Simulation summary

crystal & space group & system & functional & result \\
\hline
fcc platinum & - & +1.5% biaxial strain in the (111) plane & optB86b-vdW & ρλ perpendicular to the c-axis 3.864 10⁻¹⁶ Ω m²; ρ$_0$ × λ (∥ c) 3.240 10⁻¹⁶ Ω m²; strain energy per atom 6.071 meV atom⁻¹; mean in-plane stress (negative in compression) 4.308 GPa \\
Al-Rh compound AlRh & #141 & on the lattice of AlCu & SG4 & ρλ perpendicular to the c-axis 8.973 10⁻¹⁶ Ω m² \\
fluorite-type cobalt disilicide & - & +2% biaxial strain in the (111) plane, other dimensions held & DFT-LDA & ρλ perpendicular to the c-axis 9.398 10⁻¹⁶ Ω m²; ρ$_0$ × λ (∥ c) 9.231 10⁻¹⁶ Ω m²; strain energy per atom 13.90 meV atom⁻¹; mean in-plane stress (negative in compression) 8.659 GPa \\
rock-salt TiN & Fm-3m & -2.4% biaxial strain in the (111) plane & GGA-PBEsol & ρλ perpendicular to the c-axis 5.720 10⁻¹⁶ Ω m²; ρ$_0$ × λ (∥ c) 6.088 10⁻¹⁶ Ω m²; strain energy per atom 20.31 meV atom⁻¹; mean in-plane stress (negative in compression) -15.37 GPa \\
face-centered cubic palladium & - & +1.6% uniaxial strain along [111], other dimensions held & BLYP & ρλ perpendicular to the c-axis 4.688 10⁻¹⁶ Ω m²; ρ$_0$ × λ (∥ c) 5.428 10⁻¹⁶ Ω m²; strain energy per atom 2.394 meV atom⁻¹; uniaxial stress (tension positive) 2.748 GPa \\
Zr-Nb-Mo compound Zr$_2$NbMo$_3$ & #166 & - & GGA-PBEsol & ρλ perpendicular to the c-axis 11.18 10⁻¹⁶ Ω m²; ρ$_0$ × λ (∥ c) 13.34 10⁻¹⁶ Ω m²; isotropic Poisson ratio (VRH) 0.354; polycrystalline P-wave velocity 5.604 km/s; polycrystalline transverse sound velocity 2.665 km/s; θ$_D$ from elastic constants 339.2 K \\
V & P6/mmm & - & r²SCAN & ρλ perpendicular to the c-axis 7.539 10⁻¹⁶ Ω m²; ρ$_0$ × λ (∥ c) 4.099 10⁻¹⁶ Ω m² \\
Mg-Pt-Ag compound Mg$_2$PtAg & #123 & - & r²SCAN & ρλ perpendicular to the c-axis 9.620 10⁻¹⁶ Ω m²; ρ$_0$ × λ (∥ c) 9.747 10⁻¹⁶ Ω m² \\
Mg-Cu-In compound MgCu$_2$In & #123 & - & r²SCAN & ρλ perpendicular to the c-axis 10.95 10⁻¹⁶ Ω m²; ρ$_0$ × λ (∥ c) 8.865 10⁻¹⁶ Ω m² \\
hafnium titanium antimonide (HfTiSb) & #129 & - & GGA-PBEsol & ρλ perpendicular to the c-axis 13.47 10⁻¹⁶ Ω m²; ρ$_0$ × λ (∥ c) 33.63 10⁻¹⁶ Ω m²; isotropic Poisson ratio (VRH) 0.374; polycrystalline P-wave velocity 4.273 km/s; polycrystalline transverse sound velocity 1.916 km/s; θ$_D$ from elastic constants 238.8 K \\
VTa2 & I4/mmm & - & GGA-PBEsol & ρλ perpendicular to the c-axis 4.250 10⁻¹⁶ Ω m²; ρ$_0$ × λ (∥ c) 6.478 10⁻¹⁶ Ω m² \\
Sr-Mg-Cu compound SrMg$_2$Cu & #160 & on the lattice of SrMg2Pt & r²SCAN & ρλ perpendicular to the c-axis 10.53 10⁻¹⁶ Ω m²; ρ$_0$ × λ (∥ c) 21.93 10⁻¹⁶ Ω m² \\